the sodium bismuth iron oxide NaBi₂FeO₆ [R3] (temperature: 300) was studied in Boltzmann equation in the hybrid HSE06 (remark: without scattering by spins), where its average lattice thermal conductivity at 300 K from the Boltzmann transport equation (HSE06) equals 2.67 W/(m K), its lowest principal lattice thermal conductivity κ_lat at T = 300 K with the HSE06 hybrid functional equals 2.52 W/(m K) and its ratio of the largest to the smallest principal lattice thermal conductivity at 300 K calculated with the HSE06 hybrid functional equals 1.09.